Compound & Space group & Theory & Remark & E_f [eV/atom] \\
\hline
Mn1 Pt9 Ta2 & P4/mmm & rSCAN & doubtful: it includes the strain energy of another functional's geometry & -0.69 \\
C10H12N2O8Te2 & P-1 & r2SCAN+D3(BJ) & - & -0.29 \\
ZnTa2O6 & P42/mnm & PBEsol & - & -2.61 \\
Cu2 La1 Lu1 Ni2 & P-3m1 & PET-OMat-S (machine-learned potential) & - & -0.31 \\